Calculated properties

Al4Fe2IrRh [P4/mmm, No. 123] by PET-OMat-S (machine-learned potential) -> lowest optical-branch frequency at the BZ center (negative for an imaginary mode) 117.1 cm^-1
RuCuAl3 [I4mm], +6.75% shear strain between [110] and [001] by r²SCAN -> spectral reflectance at 589 nm 49.33 %, real refractive index (589 nm) 3.186, Im(ñ) at 589 nm 2.762, real refractive index (193 nm) 1.551, Im(ñ) at 193 nm 2.539
Cs2CdClI3 [Immm, No. 71] by r²SCAN -> mass density 4.268 g/cc, avg. NN distance rNN 3.139 angstrom, lattice constant a 5.447 angstrom, unit-cell edge length b 5.952 angstrom, unit cell dimension c 19.07 angstrom, mean Cd-site bond distance (CN = 2) 2.724 angstrom
Sr2Au3Ag4 [Fmmm, No. 69], in the Sr2Pd3Ag4 lattice by HSE12 -> DOS near EF (about ±0.2 eV) 0.246 states/eV per atom
Mg7CuO8 [R-3m, No. 166], under 15 GPa pressure by PBEsol+DMFT -> largest long-lived d-shell local moment in the paramagnetic state 0.918 μ_B, largest instantaneous d-electron local moment 0.958 μ_B
Hf3TiO8 [I-42m] by HISS+SOC (remark: doubtful: the cell is unstable against strain in DFT) -> stiffness matrix element C11 427.8 GPa, stiffness matrix element C12 214.5 GPa, stiffness matrix element C13 104.1 GPa, stiffness matrix element C33 359.4 GPa, stiffness matrix element C44 14.67 GPa
Hf2Co3Si4 [P-3m1, No. 164] by PET-OMat-S (machine-learned potential) -> stiffness matrix element C44 44.03 GPa, Poisson's ratio (Voigt–Reuss–Hill average) 0.369, polycrystalline P-wave velocity 4.960 km s⁻¹, transverse sound velocity vt of the polycrystalline aggregate 2.262 km s⁻¹, Debye temperature (elastic) 306.7 K
Sr3WO6 [Fm-3m, No. 225] by r²SCAN -> E_f -2.87 eV/atom
Hf2FeIr3 [Cmmm], +1.5% uniaxial strain along [001] by HSE -> DOS near EF (about ±0.2 eV) 0.344 states/eV per atom, spin polarization P close to the Fermi level -29.43 %, largest local magnetic moment (spin contribution) 3.124 μ_B
LaAg2Sn2 [I4/mmm, No. 139] by GGA-PBEsol -> theoretical electronic band gap 0.00 eV
NbMnPt4Al2 [P4/mmm, No. 123] by PET-OMat-S (machine-learned potential) (remark: not the ground state) -> E_f -0.68 eV/atom
CsRb3P2Cl10 [Pmm2, No. 25] by PBEsol+D3 (remark: doubtful: it includes the strain energy of another functional's geometry) -> E_f -1.49 eV/atom
Al4ZrGeO10 [Amm2] by r²SCAN -> electron effective mass 0.56 m_0
Ta2Nb2Ru5Co [P-1, No. 2] by HSE (remark: doubtful: it includes the strain energy of another functional's geometry) -> E − E(Cm order, 80% unlike pairs) 0.281 meV/atom
Ta2TiO6 [C2/m, No. 12], C2/m-ordered, unlike-pair fraction 67% by HSE -> largest local magnetic moment (spin contribution) 1.031 μ_B
Rb2CuAuCl2Br4 [I4/mmm, No. 139] by GGA-PBEsol -> theoretical smallest direct gap 0.392 eV